First-principles data

Crystal, Symmetry, Functional, Result
ZrPd2, I4/mmm, r²SCAN, ρ 9.80 g/cc; formation energy ΔE_cp relative to the most competing phases 12 meV/atom; cohesive energy (E_coh) 5.42 eV atom⁻¹; Fermi-level density of states 0.58 per eV per atom
Li2Pt3P, "P4332, no. 212", r²SCAN, E_f -0.8 eV atom⁻¹